Computed values

PBEsol predicts that Co8Mo2NbTa (space group P3m1) (uniaxially strained by +1% along [1-100]) has a D(E) averaged from about 0.4 eV below to about 0.4 eV above E_F of 1.482 states/eV per atom, a spin polarization near the Fermi level of -4.28 %, a largest atomic spin magnetic moment of 0.356 μB, a strain energy of 1.375 meV atom⁻¹ and a uniaxial stress σ (positive in tension) of 3.636 GPa. PET-OMat-S (machine-learned potential) predicts that SeTeZn2 (space group Pm) (ordered Pm structure with 44% unlike-atom pairs) has a mean atomic volume of 26.6 Å3/atom. PBE gives HfO2 (space group P42/nmc) (uniaxially strained by -1% along [001]) a static relative permittivity of 153.6. Measurements on unstrained HfO2 (phase not stated) find a static permittivity of 25 (298 K). PBEsol predicts that D023 TiAl3 (space group I4/mmm) has a D(E) averaged from about 0.2 eV below to about 0.2 eV above E_F of 0.353 states/eV per atom. AM05 predicts that GeSi3W2 (space group Cm) (ε_biax = -3.6% in the (001) plane, all other strains zero) has a theoretical electronic band gap of 0.00 eV. LDA gives pyrite-type MgTe2 (ε_biax = +1.5% in the (111) plane, all other strains zero) (remark: without LO-TO splitting) an ω_max(Γ) of 226 cm^-1. PBEsol predicts that C3Hf3N4Nb4 (space group Cm) (uniaxially strained by -0.5% along [010]) has a D(E) averaged from about 0.4 eV below to about 0.4 eV above E_F of 0.335 states/eV per atom, a strain energy of 0.391 meV atom⁻¹ and a uniaxial stress σ (positive in tension) of -2.139 GPa. LDA predicts that Y2Ni3AsCl (space group R3m) (remark: doubtful: it includes the strain energy of another functional's geometry) has an E_form of -0.64 eV per atom. PBEsol predicts that SnGe5N8 (space group R-3m) (-1.6% biaxial strain in the (11-20) plane) has an effective mass of electrons of 0.24 m_e. PBEsol gives Si2TiV (space group Immm) an E_form of -0.50 eV per atom. PBE gives AlCo8W3 (space group R3m) (at the lattice parameters of Nb3Co8Al) a D(E) averaged from about 0.4 eV below to about 0.4 eV above E_F of 1.425 states/eV per atom, a spin polarization near the Fermi level of -25.08 % and a largest atomic spin magnetic moment of 1.111 μB. PBEsol predicts that AsCs3 (space group Fm-3m) (under 2 GPa pressure) has a lattice parameter a of 8.380 Å, a mass per unit volume of 5.347 g cm⁻³, an average nearest-neighbor distance of 3.628 Å and a mean As-site bond distance (CN = 8) of 3.628 Å.